Computed values

| formula | space group | system | theory | remark | result |
|---|---|---|---|---|---|
| (001)-oriented β-zirconium monosilicide surface | - | film thickness 5.7 Å | LDA | doubtful | mean density of states in a window of roughly ±0.2 eV centred on EF 0.283 states/eV per atom |
| Bi2O2Se | I4/mmm | (101) surface, 11.1 Å film | HSE06@PBE | - | theoretical bandgap 2.11 eV |
| hcp Hf | P63/mmc | (11-20) surface, 8.0 Å film | optB88-vdW | doubtful | mean density of states in a window of roughly ±0.2 eV centred on EF 0.826 states/eV per atom |
| (100)-oriented Ni2HfSi2 surface | I4/mmm | film thickness 3.7 Å | PBEsol | - | work function 4.49 eV |
| (100)-oriented AlGa2Li3O6 surface | C2/m | film thickness 12.9 Å | LDA | - | average nearest-neighbor distance 1.919 Å; vertical distance between the film's topmost and bottommost nuclei 11.48 Å; minimum distance between any two atoms 1.746 Å |
| ordered Mg0.4Zn0.6O | R3m | N_O center (site 2 of 5), 1-in-15 replacement | MACE-MPA-0 (machine-learned potential) | - | energy of substitution 4.50 eV |
| (010)-oriented Al4TaTi surface | Amm2 | film thickness 3.9 Å | LDA | - | average nearest-neighbor distance 2.704 Å; vertical distance between the film's topmost and bottommost nuclei 2.093 Å; minimum distance between any two atoms 2.606 Å |
| Mn (manganese metal) | Fm-3m | Ni_Mn center, 1-in-27 replacement | PBEsol | doubtful | cell length a 3.459 Å; ⟨dNN⟩ (dopant site, 12-fold coordination) 2.457 Å; change in average atomic volume -0.026 % |